{"formula": "FeCu4S4", "sg": "I-42m", "case": "pressurized to 4.5 GPa", "xc": "r²SCAN+rVV10", "net magnetic moment [μB per atom]": 0.44}
{"formula": "TaMoS3Te", "sg": "P3m1", "case": "+2% biaxial strain in the (0001) plane", "xc": "rVV10", "remark": "doubtful: two programs disagree under rVV10", "net magnetic moment [μB per atom]": 0.10}